Calculated properties

Formula & Space group & Theory & Specific surface energy [J m⁻²] \\
\hline
tetragonal GaSiO$_{3}$ (101) surface & I4$_{1}$/a, No. 88 & DFT-r2SCAN & 0.9 \\
rhombohedral V$_{5}$Ga$_{2}$C$_{3}$ (10$\bar{1}$1) surface & R$\bar{3}$m, No. 166 & DFT-PBEsol & 2.5 \\